DFT results

gas-phase proton-transfer reaction PtH₂F₄ + H₂ → PtH₃F₃ + HF by ωB97X-D3(BJ) → length of the new hydrogen–fluorine bond in the second reaction product 0.93 Å, H-F Mayer BO (bond formed, product 2) 0.97
product complex of the gas-phase protolysis RuOF4 + (CH3)2NNH2 → RuO(CH3N(CH3)NH)F3 + HF, singlet by ωB97X-D3(BJ) → d(H–F) for the bond formed by the reaction 0.96 Å, MBO(H–F) for the bond formed during the reaction 0.87
gas-phase protolytic ligand exchange between IrF₆ and (CH₃)₂NNH₂ forming Ir(CH₃N(CH₃)NH)F₅ and HF by ωB97X-D3(BJ) → length of the new hydrogen–fluorine bond in the second reaction product 0.93 Å, H-F Mayer BO (bond formed, product 2) 0.97
intermediate complex in the gas-phase protolytic reaction between PtF₆ and HCl forming PtClF₅ and HF, triplet, whose only reacting bonds are the old Pt-F and the new H-F by ωB97X-D3(BJ) → d(H–F) for the bond formed by the reaction 0.99 Å, MBO(H–F) for the bond formed during the reaction 0.75